Compound, Method, Remark, Result
cyclo[C(CH2CH3)(O)CCHCHCHCH]* → cyclo[C(CH2CH3)(O)CCCHCHCH]* + H* on Mo(321), r2SCAN+rVV10//rev-vdW-DF2, the same calculation in rev-vdW-DF2 missed its lab check, activation energy from the adsorbed reactant 0.78 eV
reaction Ti(N(CH3)2)2(Cp)* → Ti(N(CH3)2)2* + (Cp)* on Si-terminated C49-TiSi2(021) (axes a < c < b), RPBE//rev-vdW-DF2, "only an estimate, as no saddle converged", activation energy from the adsorbed reactant 1.15 eV
isomerization of the cyclic adsorbate cyclo[C(C)CCHCHCH]* to ring-opened CCHCHCHCC* on Ir(211), rev-vdW-DF2, this method missed its lab check, activation energy from the adsorbed reactant 1.22 eV
Ru(C2H5)(CO)2* dissociation into Ru(CO)2* and C2H5* on Ru(10-15), RPBE//rev-vdW-DF2, the top lies below the separated reactants or products, activation energy from the adsorbed reactant -0.10 eV
NH3* → NH2* + H* on Al/Sc-terminated Al3Sc(111), optB88-vdW//rev-vdW-DF2, the same calculation in rev-vdW-DF2 missed its lab check, activation energy from the adsorbed reactant 1.25 eV; TS energy vs. gas-phase reactant 0.20 eV
the reaction SiH3SiHSiH3* → SiH3SiH* + SiH3* on Si-terminated NbSi2(10-12), rev-vdW-DF2, this method missed its lab check, activation energy from the adsorbed reactant 0.22 eV
*SiH2I2 → *SiHI2 + *H on Mo3Si(110) (Si-terminated), rev-vdW-DF2, this method missed its lab check; it probably has a faster way to split, activation energy from the adsorbed reactant 0.10 eV; TS energy vs. gas-phase reactant -1.77 eV
the reaction CCCC* → 2 C2* on Si-terminated MnP-type RhSi(011) (axes b < a < c), optB88-vdW//rev-vdW-DF2, the same calculation in rev-vdW-DF2 missed its lab check, activation energy from the adsorbed reactant 2.27 eV
"decomposition SiF2I* → SiFI* + F* over Ni-terminated δ-Ni2Si(100), indexed with b < a < c", optB88-vdW//rev-vdW-DF2, the same calculation in rev-vdW-DF2 missed its lab check; a bond is so stretched that an adsorbate may be little more than its pieces, activation energy from the adsorbed reactant 1.17 eV
reaction Ir(CH3CH(CH2)CH3)F5* → Ir(CH3C(CH2)CH3)F5* + H* on Al/Ir-terminated IrAl(110), rev-vdW-DF2, this method missed its lab check; a bond is so stretched that an adsorbate may be little more than its pieces, activation energy from the adsorbed reactant 0.73 eV
SiBr4* → SiBr3* + Br* on the Si-terminated (10-11) surface of hexagonal MoSi2, rev-vdW-DF2, this method missed its lab check; the surface itself rearranges, activation energy from the adsorbed reactant 0.52 eV; TS energy vs. gas-phase reactant -0.01 eV
*MoO2Cl2 → *MoOCl2 + *O on Mo5Si3(110) (Si-terminated), optB88-vdW//rev-vdW-DF2, "the same calculation in rev-vdW-DF2 missed its lab check; the saddle has no imaginary mode on a rigid slab; the barrier may be too low, as DFT didn't follow the whole path; it probably has a faster way to split", activation energy from the adsorbed reactant 0.18 eV; TS energy vs. gas-phase reactant -2.38 eV
reaction Ti(CH3C(CH2)CH3)(N(CH3)2)2Cl* → Ti(N(CH3)2)2Cl* + CH3C(CH2)CH3* on Al-terminated Al3Ti(110), optB88-vdW//rev-vdW-DF2, the same calculation in rev-vdW-DF2 missed its lab check, activation energy from the adsorbed reactant 0.52 eV
the reaction Rh(CH2CHCH2)(CO)2* → Rh(CO)2* + CH2CHCH2* on Rh(111), r2SCAN+rVV10//rev-vdW-DF2, the same calculation in rev-vdW-DF2 missed its lab check; DFT didn't follow the whole path; the slab's lower magnetic state isn't used, activation energy from the adsorbed reactant 0.50 eV; TS energy vs. gas-phase reactant -3.28 eV
CH2NCH2* → CH2N* + CH2* on Si-terminated PtSi(011) (lattice parameters b < a < c), optB88-vdW//rev-vdW-DF2, the same calculation in rev-vdW-DF2 missed its lab check, activation energy from the adsorbed reactant 0.87 eV
the reaction cyclo[C(CH2CH3)(SiH2)CHCHCHCH]* → cyclo[C(CH2CH3)(SiH)CHCHCHCH]* + H* on Si-terminated CoSi2(111), RPBE//rev-vdW-DF2, the top lies below the separated reactants or products, activation energy from the adsorbed reactant -0.10 eV
CH2NH(ads) → CH2N(ads) + H(ads) on Si-terminated tetragonal WSi2(112), r2SCAN+rVV10//rev-vdW-DF2, the same calculation in rev-vdW-DF2 missed its lab check, activation energy from the adsorbed reactant 1.36 eV; TS energy vs. gas-phase reactant -0.72 eV
CH3C(CH2)NH2* → CH3C(CH)NH2* + H* on Al/Ni-terminated NiAl(110), optB88-vdW//rev-vdW-DF2, the same calculation in rev-vdW-DF2 missed its lab check, activation energy from the adsorbed reactant 0.88 eV; TS energy vs. gas-phase reactant -0.09 eV
the reaction HfH* → Hf* + H* on Hf/N-terminated HfN(100), RPBE//rev-vdW-DF2, the program warned about an electronic state, activation energy from the adsorbed reactant 0.94 eV
the reaction HCHO* → CH2* + O* on Co(0001), r2SCAN+rVV10//rev-vdW-DF2, the same calculation in rev-vdW-DF2 missed its lab check, activation energy from the adsorbed reactant 0.71 eV; TS energy vs. gas-phase reactant -0.63 eV
*SiCl3I → *SiCl3 + *I on NiSi2(111) (Si-terminated), RPBE//rev-vdW-DF2, "the reactant is unbound in this method, so this means little", activation energy from the adsorbed reactant 0.72 eV